Computed values

amorphous In-Ga-Zn-O (In:Ga:Zn = 2:1:2), O atom (bonded to 3 In and 1 Zn; 2.59 Å from the defect) at interstitial H (charge +1; as a hydroxyl; nearest metals Zn at 2.4 Å, In at 2.5 Å, Ga at 2.5 Å, Ga at 2.5 Å and Zn at 2.6 Å); LAK on r2SCAN geometries (remark: such values missed their lab check; a learned potential made the glass; the sign means little, as η is near 1); quadrupole coupling C_Q of ¹⁷O -1.70 MHz
Hf(NEtMe)4 adsorbed on hydroxylated monoclinic HfO2(-111), with 2.3 terminal OH and 2.3 bridging OH per nm², not dissociated, surface concentration 0.76E14 cm-2; r2SCAN+rVV10; deformation energy of the surface 1.60 eV; deformation energy of the adsorbate 3.64 eV; interaction energy of the deformed adsorbate and surface -7.71 eV; nonlocal dispersion term of the adsorption energy -1.37 eV
a-Si4O5N2, one CH4 molecule, static structure, most stable location in one simulation box, center-to-nearest-atom distance in undisturbed glass: 3.24 Å, shortest contact: H···O 2.46 Å; r2SCAN+rVV10 (remark: a learned potential made the glass); harmonic wavenumber of the guest with the glass held still (7th highest mode) 1320 cm-1; harmonic wavenumber of the guest with the glass held still (8th highest mode) 1310 cm-1; harmonic wavenumber of the guest with the glass held still (9th highest mode) 1300 cm-1; harmonic wavenumber of the guest with the glass held still (10th highest mode) 230 cm-1; harmonic wavenumber of the guest with the glass held still (11th highest mode) 200 cm-1; harmonic wavenumber of the guest with the glass held still (12th highest mode) 160 cm-1
gas-phase dissociative ionization e⁻ + Ni(CO)2(PMe3) → Ni(CO)2 + PMe3⁺ + 2 e⁻; PBE0-D3(BJ)//ωB97X-D3(BJ) (remark: not checked against measurements); thermochemical threshold energy at 0 K 9.18 eV
the aqueous cleavage of the Si-Si bond of Si(SiH3)(OH)2-SiH3 (a cluster model of silicon) by NH3, 3 further explicit waters, etchant at 1 mol/L, associative path; ωB97M-V/SMD//B3LYP-D4 (remark: this method missed its lab check); Gibbs energy barrier at 25 °C (largest rise from the reactants or any minimum reached first) 89.8 kJ/mol; log10 of the Eyring rate per bond in s⁻¹ (25 °C, 1 mol/L of etchant) -2.9; log10 of the second-order Eyring rate constant per bond in L mol⁻¹ s⁻¹ (25 °C, dilute limit) -2.9
Rh(acac)(CO)2/H2 thermal ALD process for Rh on Rh(211), doses: 10 Pa for 2 s then 100 Pa for 10 s, with 5 s purges, acac: acetylacetonate; a mean-field microkinetic model on rev-vdW-DF2 (worse than guessing on published processes) (remark: this model missed its lab check; every site acts as a step edge in the model; the precursor already loosens a ligand as it lands; the model has no sink for the precursor's carbon, so any that stays limits growth; no sign that the precursor is stable; saturation is unsure, as dense layers rebuild the surface; the precursor may go on decomposing, so the real window may end far lower; the film may be impure); highest temperature of the ALD window (scanned from 50 to 400 °C) 400 °C
Ru [P63/mmc], Pt on Ru's site at the prismatic ⟨a⟩ edge dislocation, Burgers vector 1/3⟨11-20⟩, line along [0001], glide plane (1-100), one defect per 8.5 Å of line; GGA-PBEsol; distance from Pt to its nearest atom (in the bulk) 2.66 Å; Löwdin charge of Pt (in the bulk) 0.37 e
the reaction IrCl(CO)3(g) → Ir(s) + 1/2 Cl2(g) + 3 CO(g); optB88-vdW//rev-vdW-DF2 (remark: this method missed its lab check, putting depositions too far uphill); electronic reaction energy 2.81 eV; reaction free energy with each gas at 1 bar (200 °C) 1.06 eV; reaction free energy with each gas at 1 bar (300 °C) 0.72 eV; reaction free energy with each gas at 1 bar (400 °C) 0.40 eV
a rearranged form of amorphous SiO2 with free OH, after adsorbing 0.7 HF per nm², 1.45 nm² cell; r2SCAN+rVV10 (remark: a rebuilt layer, which a real surface needn't reach; from a provisional projection; one patch of a glass that a learned potential made); mean ICOHP of the intact back bonds to O before the modification (surface Si bonded to 1 F of the added atoms) -8.47 eV; mean ICOHP of the intact back bonds to O after the modification (surface Si bonded to 1 F of the added atoms) -8.76 eV
two-atom system of uncharged Al and Tc in free space, lowest unrestricted SCF solution located; scalar-relativistic Hartree-Fock (remark: unlike r2SCAN's); net number of unpaired spins (0.4 Å apart) 2; net number of unpaired spins (0.8 Å apart) 2; net number of unpaired spins (1.3 Å apart) 4; net number of unpaired spins (1.4 Å apart) 4
interstitial molecular O2 in amorphous In-Ga-Zn-O with In:Ga:Zn of 1:3:2; HSE (remark: a learned potential made the glass; not checked against measurements, and a related check on crystals missed); standard deviation over sites beside voids of the transition level (0/-2) 0.26 eV; standard deviation over sites beside voids of the transition level (0/-1) 0.38 eV; standard deviation over sites beside voids of the transition level (-1/-2) 0.29 eV
loss of H⁺ from [Sb(OH)4(H2O)2]⁺ to give [Sb(OH)5(H2O)] in water; LC-ωPBE-D3(BJ)/SMD//B3LYP-D4 with no outer waters and a literature proton hydration energy (remark: the same calculation in ωB97M-V/SMD missed its lab check; the method's mean absolute error on like measurements is 4.1 log units); pKa at 25 °C -4.0
clean W(110), reaction [S]* + HfCpCl3 → Cl* + [S]Hf(C5H5)Cl2* (HfCpCl3 = trichloro(cyclopentadienyl)hafnium) at a full inhibitor layer of butanethiol (bound by BuSH → C4H9* + S* + ½ H2; 2.7 per nm²), 1.48 nm² supercell, gas pressure 10 Pa; transition-state theory on optB88-vdW//r2SCAN+rVV10 (remark: not checked against measurements; an unconfirmed saddle; the product can fall back, so it assumes a further step that takes 1 s; the separated products may be too high; the top may be a constrained point on the way into the layer; with estimated vibrations); log10 of the net rate per site in s⁻¹, ignoring competing reactions (150 °C) -9.7; log10 of the net rate per site in s⁻¹, ignoring competing reactions (250 °C) -10.7; log10 of the net rate per site in s⁻¹, ignoring competing reactions (350 °C) -11.3
In-Ga-O in the amorphous phase (In:Ga at. ratio 1:2), O atom (bonded to 3 In and 1 Ga at 2.00 to 2.23 Å), undefected host, quenched structure no. 2; r2SCAN with semicore states (remark: such values missed their lab check; a learned potential made the glass); quadrupole coupling C_Q of ¹⁷O 1.66 MHz
reactant-side complex (gas-phase silylation, AlCl3 + SiHCl3 → Al(SiCl3)Cl2 + HCl), singlet state; ωB97M-V//ωB97X-D3(BJ) (remark: not checked against measurements); enthalpy at 298 K relative to the separated reactants -36.6 kJ/mol
reaction TiCpCl3* → TiCl3* + (Cp)* on Si-terminated TiSi(210) (axes b < c < a); rev-vdW-DF2 (remark: this method missed its lab check; DFT didn't follow the whole path); activation barrier from the adsorbed reactant 0.77 eV; energy of the transition state relative to the gas-phase reactant -1.31 eV